DFT results

RuSi (No. 221), under a constant hydrostatic tension of 2 GPa, in tension along [111], other stresses relaxed, stress and strain counted from the hydrostatic state | GGA-PBEsol (remark: past the first instability in r2SCAN) | σ_true at 22.5% tensile strain: 20.8 GPa | σ_true at 25% tensile strain: 20.9 GPa | σ_true at 27.5% tensile strain: 21.0 GPa | σ_true at 30% tensile strain: 21.0 GPa | σ_true at 32.5% tensile strain: 20.8 GPa | σ_true at 35% tensile strain: 20.8 GPa
W (No. 229), ordered Mn-for-W substitution (1 per 16 W sites), neutral W15Mn cell of symmetry Pm-3m, in tension along [100], other stresses relaxed | GGA-PBEsol (remark: may be of another magnetic state) | σ_true at 15% tensile strain: 26.5 GPa | σ_true at 17.5% tensile strain: 25.2 GPa